Computed values

Within HSE06 hybrid DFT, a zinc substitutional on gallium adjacent to a chlorine substitutional on oxygen in monoclinic gallium sesquioxide (charge +1, spin 1/2, on the Ga site with 4 O at a mean 1.84 Å and the O site with 3 Ga at a mean 1.91 Å, about C1 symmetry, nucleus: Cl with 1 Zn at 2.31 Å and 2 Ga at 2.35 to 2.37 Å, part of the defect, 3.18 Å from the atom with the most spin) (remark: the isotropic part lacks core polarization; in a test radical the isotropic part was over 25% off the all-electron value) is found to have an a_iso(³⁵Cl) of -0.47 MHz and an anisotropic ³⁵Cl hyperfine parameter b (A∥ = a + 2b) of 1.05 MHz.